Formula & Symmetry & Case & Functional & Remark & Result \\
\hline
tetragonal intermetallic Cr3Al4 & #139 & (100) facet, 6.0 Å thin film & PBEsol & - & largest local magnetic moment (spin contribution) 3.418 Bohr magnetons \\
Ti2AlC & R3m & (11-20) surface, 4.5 Å film & r2SCAN & - & electronic density of states near the Fermi level (within about 0.2 eV) 0.839 states/eV per atom \\
monoclinic Ge3AsP2 & #12 & - & rVV10 & - & hole effective mass (harmonic mean over directions) 0.273 mₑ; G_Hill 25.55 GPa; polycrystalline Young's modulus (Hill) 61.95 GPa; VRH Poisson's ratio 0.212 \\
triclinic intermetallic Au3Cu7 & #2 & neutral copper vacancy (site 4 of 4), 30-atom cell, Cu-rich growth conditions & PET-OMAD-S (machine-learned potential) & - & E_form 0.85 eV \\
tetragonal intermetallic La5Tl3 & #140 & - & PET-OMAD-S (machine-learned potential) & - & V/N 31.1 Å³/atom \\
K2NiF4-type dicalcium silicate & - & - & RS-DDH & - & calculated largest Eg near the Fermi energy 7.217 eV; calculated HOMO-LUMO gap 7.217 eV \\
monoclinic intermetallic Co2Pt3Ni4 & #12 & neutral cobalt-on-platinum antisite defect (next to 4 Co, 6 Ni and 2 Pt), 36-atom simulation cell, with respect to the elemental phases & r2SCAN & doubtful: it includes the strain energy of another functional's geometry & E_form 0.16 eV \\
rhombohedral SrCa2Zn2Si2 (strontium calcium zinc silicide) & #166 & neutral zinc vacancy, calculated in a cell of 28 atoms & HSE06 & - & electronic density of states near the Fermi level (within about 0.4 eV) 0.378 states/eV per atom \\
hexagonal intermetallic IrAl3 & #194 & substitutional antimony impurity at the iridium site, 25% Sb doping & PBEsol & - & lattice parameter along the a axis 4.244 Å; c 8.572 Å; average nearest-neighbor distance at the 11-coordinate dopant site 3.257 Å; relative change in volume per atom 10.87 % \\
SrScSn & P4/nmm & (100) surface, 7.2 Å film & WC & doubtful: it includes the strain energy of another functional's geometry & γ_surf 0.93 J/m^2 \\
tetragonal intermetallic Ti3Fe2Ga & #123 & (110) facet, 8.2 Å thin film & LDA & - & WF 4.52 eV \\
Ge4SSe3 & Cmc21 & sheet, 1 layer & rev-vdW-DF2 & - & cleaving energy 0.47 J/m^2 \\
C15 Pt2Eu & - & substitutional iridium impurity at the platinum site, site fraction 1/16 & r2SCAN & - & spin polarization P close to the Fermi level 78.89 %; total spin moment per cell 56.04 Bohr magnetons; largest local magnetic moment (spin contribution) 6.900 Bohr magnetons \\
CaLaYAg & P4mm & - & SevenNet-l3i5 (machine-learned potential) & - & stiffness matrix element C44 12.35 GPa; VRH Poisson's ratio 0.318; longitudinal sound speed in the polycrystalline material 3.261 km/s; transverse sound velocity vt of the polycrystalline aggregate 1.686 km/s; elastic-constant Debye temperature TD 178.2 K \\
monoclinic intermetallic NiAgCuAl4 & #6 & - & PBEsol & - & electronic density of states near the Fermi level (within about 0.4 eV) 0.359 states/eV per atom; enthalpy of mixing ΔH_mix from the R3m end members Ag2CuAl4 and Ni2CuAl4 30.64 meV atom⁻¹ \\
RuRh3Co2 & P3m1 & - & PBEsol & - & formation energy 0.08 eV/atom \\